Simulation summary

Within SCAN, Ba1 Ca1 O6 Ti2 in P4mm (remark: doubtful: it includes the strain energy of another functional's geometry) is found to have an E_form of -3.45 eV/atom.
Within rev-vdW-DF2, ordered Sn0.4Ge0.6Se in C2/m ((001) plane strained biaxially by +2%) is found to have an E_strain of 6.480 meV/atom and an avg. in-plane stress (+ = tension) of 1.986 GPa.
Within hybrid DFT (HSE06), an ultrathin sheet of Ga1 K1 S1 Se1 is found to have a computed VBM–CBM gap of 0.00 eV.
Within SevenNet-l3i5 (machine-learned potential), CrCoTe2 in P-3m1 (remark: without LO-TO splitting) is found to have a maximum zone-center phonon frequency (no LO-TO splitting) of 209 cm⁻¹.